Relaxed structures from a DFT study of gaseous Sc(NEtMe)2(OH); name: bis(ethylmethylamido)(hydroxo)scandium

They can include metastable forms and fragments. An ion may have rearranged or come apart. Learned potentials proposed many of the starting structures.

The neutral form of Sc(NEtMe)2(OH) (6 C, 17 H, 2 N, 1 O and 1 Sc atoms, singlet), relaxed in ωB97X-D3(BJ):
27
pbc="F F F"
Sc 0.858 0.113 -0.624
C 0.305 -2.102 -2.932
C -0.472 -2.497 -1.682
N -0.297 -1.528 -0.62
C -1.062 -1.872 0.563
H 1.386 -2.043 -2.727
H -0.023 -1.116 -3.307
H 0.154 -2.829 -3.746
H -0.146 -3.506 -1.352
H -1.548 -2.597 -1.937
H -2.156 -1.874 0.376
H -0.797 -2.876 0.952
H -0.872 -1.153 1.379
C -0.798 1.586 2.818
C -0.908 1.741 1.299
N 0.354 1.613 0.586
C 1.239 2.75 0.775
H -0.15 2.36 3.259
H -1.789 1.669 3.296
H -0.371 0.604 3.078
H -1.61 0.98 0.914
H -1.373 2.722 1.067
H 2.139 2.638 0.147
H 0.75 3.704 0.488
H 1.584 2.863 1.821
O 2.438 0.36 -1.638
H 3.167 0.29 -2.251

The cation of Sc(NEtMe)2(OH) (6 C, 17 H, 2 N, 1 O and 1 Sc atoms, charge +1, doublet), relaxed in ωB97X-D3(BJ):
27
pbc="F F F"
Sc -0.966 0.289 -0.11
C 0.271 2.699 1.022
C 1.417 2.261 0.116
N 1.098 1.018 -0.545
C 2.063 0.517 -1.481
H 0.511 3.632 1.551
H 0.077 1.951 1.815
H -0.648 2.894 0.442
H 1.635 3.027 -0.654
H 2.359 2.13 0.682
H 1.983 1.107 -2.416
H 3.094 0.638 -1.107
H 1.857 -0.536 -1.717
C -0.372 -1.161 1.998
C -0.622 -2.239 0.936
N -0.994 -1.628 -0.334
C -1.388 -2.577 -1.359
H -1.273 -0.531 2.183
H -0.146 -1.599 2.979
H 0.5 -0.519 1.758
H 0.288 -2.861 0.837
H -1.427 -2.906 1.297
H -0.558 -3.26 -1.617
H -1.688 -2.043 -2.272
H -2.242 -3.196 -1.03
O -2.085 1.292 -1.176
H -2.745 1.602 -1.798

The anion of Sc(NEtMe)2(OH) (6 C, 17 H, 2 N, 1 O and 1 Sc atoms, charge -1, doublet), relaxed in ωB97X-D3(BJ):
27
pbc="F F F"
Sc 1.404 -0.186 -0.034
C 0.579 -0.839 -3.357
C -0.318 -1.601 -2.386
N 0.027 -1.342 -1.015
C -0.825 -2.062 -0.101
H 1.634 -1.121 -3.216
H 0.513 0.246 -3.181
H 0.295 -1.044 -4.404
H -0.253 -2.692 -2.616
H -1.382 -1.327 -2.588
H -1.9 -1.775 -0.19
H -0.777 -3.166 -0.242
H -0.529 -1.869 0.948
C -1.528 0.791 2.793
C -1.032 1.193 1.395
N 0.394 1.097 1.206
C 1.129 2.144 1.875
H -1.09 1.432 3.577
H -2.628 0.873 2.868
H -1.239 -0.25 3.013
H -1.532 0.549 0.65
H -1.388 2.23 1.185
H 2.198 2.09 1.604
H 0.773 3.161 1.585
H 1.082 2.094 2.985
O 2.723 0.742 -1.123
H 3.67 0.63 -1.23

The neutral form of Sc(NEtMe)(OH) (3 C, 9 H, 1 N, 1 O and 1 Sc atoms, doublet), relaxed in ωB97X-D3(BJ):
15
pbc="F F F"
Sc 1.438 0.441 1.006
C -0.611 -1.467 1.295
C -0.981 -0.792 -0.026
N -0.013 0.239 -0.334
C -0.29 0.931 -1.572
H -0.61 -0.742 2.135
H -1.318 -2.261 1.576
H 0.388 -1.945 1.24
H -2.007 -0.375 0.056
H -1.025 -1.561 -0.825
H -1.276 1.438 -1.555
H 0.476 1.701 -1.756
H -0.29 0.244 -2.443
O 2.762 1.726 0.738
H 3.357 2.422 0.464

The cation of Sc(NEtMe)(OH) (3 C, 9 H, 1 N, 1 O and 1 Sc atoms, charge +1, singlet), relaxed in ωB97X-D3(BJ):
15
pbc="F F F"
Sc 1.299 0.348 0.956
C -0.505 -1.407 1.309
C -0.934 -0.755 -0.018
N -0.007 0.309 -0.411
C -0.341 0.977 -1.658
H -0.526 -0.706 2.176
H -1.2 -2.205 1.603
H 0.481 -1.925 1.251
H -1.956 -0.354 0.104
H -0.978 -1.539 -0.795
H -1.337 1.449 -1.597
H 0.402 1.757 -1.874
H -0.35 0.261 -2.498
O 2.637 1.562 0.799
H 3.315 2.228 0.654

The anion of Sc(NEtMe)(OH) (3 C, 9 H, 1 N, 1 O and 1 Sc atoms, charge -1, singlet), relaxed in ωB97X-D3(BJ):
15
pbc="F F F"
Sc 0.788 -1.972 1.137
C -0.495 1.778 0.073
C -0.819 0.295 -0.156
N 0.334 -0.574 -0.233
C 1.129 -0.391 -1.425
H 0.087 1.898 1.002
H 0.1 2.199 -0.754
H -1.42 2.377 0.159
H -1.437 0.206 -1.08
H -1.458 -0.054 0.675
H 0.527 -0.517 -2.353
H 1.938 -1.143 -1.462
H 1.621 0.603 -1.488
O -0.482 -2.063 2.568
H -0.414 -2.64 3.336
